Computed values

BeSc2P2S in P-6m2, under 6 GPa by r²SCAN => unit-cell edge length a 3.735 angstrom, lattice constant c 9.813 angstrom, calculated density 2.703 g/cm³, average distance from each atom to its closest neighbor 2.263 angstrom, d_min(Sc–first shell) 2.511 angstrom, first-shell Sc bond distance (max.) 2.733 angstrom
Pb2OS in R-3m, cell parameters taken from Ba2OS by WC => calculated lowest direct bandgap 0.289 eV
TmV4Ni5In2 in P4/mbm by GGA-PBE => cell volume per atom 14.8 Å³ per atom
ordered Cd0.5Zn0.5S in P-4m2, +1% uniaxial deformation along [110] by LDA => frequency of the lowest Γ-point optical mode (negative values denote imaginary frequencies) 64.47 cm-1, mean electronic dielectric constant ε_∞ 6.366, zero-frequency electronic refractive index (directional average) 2.523